Calculated properties

crystal & symmetry & case & functional & remark & threshold defect concentration (lowering the lattice thermal conductivity at 300 K by 10%) [cm⁻³] & threshold defect concentration (lowering the lattice thermal conductivity at 300 K by 50%) [cm⁻³] \\
\hline
zinc-blende AlP & F-43m & Ti on Al's site, charge +1, no free-carrier scattering & PBEsol (partly with r2SCAN force constants) + T-matrix and Boltzmann transport & the same calculation in r2SCAN missed its lab check on dopants that give free carriers; the defect's scattering is probably a little low & 1e+19 & 1.6e+20 \\